Task: estimate the vdW-DF-cx result for LaZn2GeO (Cmcm).
Answer: density of states within about 0.2 eV of the Fermi level 0.290 states/eV per atom

Q: What does TPSS give for Ti6TlInN2 (P4/mmm) (remark: doubtful: the average over energy may be far from the value at the Fermi level itself, and can even change the other way)?
A: The density of states within about 0.2 eV of the Fermi level is 0.988 states/eV per atom.